DFT results

Task: estimate the r²SCAN+U result for cadmium iron chloride (CdFeCl4) (#112).
Answer: ΔE_f -1.2 eV/atom

Q: What does r²SCAN+rVV10 give for bismuth iridium iodide (Bi4IrI3) (#12)?
A: The average volume per atom is 36 Å³ per atom.

Task: estimate the PBE result for CoMnO4H (#10).
Answer: average volume per atom 8 Å³ per atom

Task: estimate the r2SCAN result for Ba2Ca2Fe4O9 (I4/mmm).
Answer: highest magnetic moment on any atom 3.57 μ_B, net magnetization 0.00 T and min(E_non-FM) − E_FM -160 meV per magnetic atom

Task: estimate the r²SCAN+U+rVV10 result for MnTcBr6 (P-31m) (remark: the magnetic order is undecided).
Answer: magnetic moment per atom 0.0 μB per atom

Q: What does HSE06 give for iron chromium oxide (Fe3CrO6) (#148)?
A: The average volume per atom is 10 Å³ per atom.

Q: What does r²SCAN+rVV10 give for Cu2MgBr4 (I-42m)?
A: The magnetic moment per atom is 0.0 μB per atom.

Q: What does r²SCAN+U give for radium nickel fluoride (Ra5Ni5F29) (#1) (remark: the magnetic order is undecided)?
A: The magnetic moment per atom is 0.0 μB per atom.

Task: estimate the r2SCAN result for NaRuO3 (Pnna).
Answer: calculated minimum direct band gap 0.84 eV

Q: What does r2SCAN give for thallium manganese rhodium selenide (TlMnRhSe3) (#63)?
A: The highest magnetic moment on any atom is 3.89 μ_B, the net magnetization is 0.00 T and the min(E_non-FM) − E_FM is -99 meV per magnetic atom.

Task: estimate the r2SCAN result for Ni4GeSi3 (#6).
Answer: average volume per atom 12 Å³ per atom

Task: estimate the r2SCAN result for intermetallic LaAc2Al3 (#194).
Answer: mass density 6.24 g/cm^3, E_coh per atom 3.93 eV/atom and DOS at the Fermi level 0.904 per eV per atom